Simulation summary

## low-density amorphous structure of InGaZnO4 at 5.24 grams per cubic centimetre, O atom (bonded to 1 In, 1 Ga and 1 Zn; 3.53 Å from the defect) at interstitial H (charge -1; as H on metal; nearest metals Zn at 1.6 Å, Zn at 1.7 Å, In at 3.3 Å, Zn at 3.4 Å and Zn at 3.4 Å)
LAK on r2SCAN geometries results
remark: such values missed their lab check; a learned potential made the glass; usually not the lowest form at this charge
oxygen-17 quadrupolar coupling C_Q: 4.89 MHz